Calculated properties

hexagonal tungsten disilicide in P6_222, no. 180, (0001) surface, d_slab = 11.0 Å | LDA | work function 4.59 eV [lab value: WSi2 (I4/mmm): work function 4.7 eV (approximate mid-value of reported values)]